Calculated properties

compound; system; theory; result
4H-silicon carbide; calcium substituting for silicon (Ca_Si), 4H polytype, charge 0, spin 1, on the quasi-cubic site of Si, about Cs symmetry, nucleus: Ca with 5 C at 2.23 to 2.89 Å, part of the defect, 2.24 Å from the atom with the most spin; HSE06 hybrid DFT; "C_Q(⁴³Ca) 3.17 MHz; nuclear quadrupole coupling asymmetry η 0.41; spin-up minus spin-down electron count in the atom's Voronoi cell 0.138 electrons; net s-electron spin within the atom's projector augmented-wave sphere 0.004 electrons; PAW-sphere p spin population of the atom 0.028 electrons; d-orbital spin population in the atom's PAW sphere 0.104 electrons"
α-gallium(III) nitride; calcium–lithium defect pair (Ca_Ga–Li_Ga), charge -2, spin 1/2, about Cs symmetry, nucleus: Ca with 5 N at 2.19 to 2.93 Å, part of the defect, 2.19 Å from the atom with the most spin; r²SCAN on HSE06 geometries; "C_Q(⁴³Ca) 1.80 MHz; spin-up minus spin-down electron count in the atom's Voronoi cell 0.042 electrons"